DFT results

LAK on r²SCAN geometries predicts that a Ga atom (neighbours O at 1.83, 1.86, 1.86 and 1.87 Å; nearest metal Ga at 2.91 Å; 2.4 Å from the defect) at interstitial H (charge +1; as a hydroxyl; nearest metals Ga at 2.4 Å, Zn at 2.4 Å, Ga at 2.7 Å, Ga at 2.7 Å and Zn at 2.9 Å) in a-GaZnO (Ga:Zn = 1:1) (remark: such values missed their lab check; a learned potential made the glass; includes a lasting rearrangement of the glass) has a quadrupole interaction constant C_Q of the ⁷¹Ga nucleus of -15.1 MHz and an EFG tensor asymmetry of 0.82. HSE06 ΔSCF on r²SCAN+rVV10 geometries gives a C atom (bonded to 3 H and C; one of 2 alike) of intact adsorbed iPrOH on clean (-111) face of HfO2 in the monoclinic phase (coverage = 0.76/nm2) (remark: not checked against measurements) a C 1s XPS binding-energy shift relative to C bonded to 3 H and C in gaseous propan-2-ol, mean over 2 such atoms of -0.27 eV. rev-vdW-DF2 predicts that the reaction Al(hfac)* → Al* + hfac* on Al/Cu-terminated η2-CuAl(001) (axes b < c < a) (hfac: hexafluoroacetylacetonate) (remark: this method puts whole depositions too far uphill) has a reaction energy relative to isolated adsorbed species, without coadsorbate interactions of 0.40 eV. HSE06+D3(BJ)//r²SCAN+rVV10 gives one adsorbed Nb atom on the bare (10-10) surface of AlN (unreacted with the surface) (remark: the same calculation in r2SCAN+rVV10 missed its lab check) an E_bind vs. free atom (> 0 if bound) of 3.83 eV.